Within rev-vdW-DF2, 1T-PtSe2 in P-3m1 (biaxial ε_∥ = +1.5%, (0001) plane) is found to have a lowest zone-center optical phonon frequency (negative if imaginary) of 153.8 1/cm. Mn4NiC2As in P-6m2 (+1.6% biaxial strain in (11-20), no Poisson relaxation) was studied in HSE06, where its magnetic moment equals 1.46 μ_B/atom.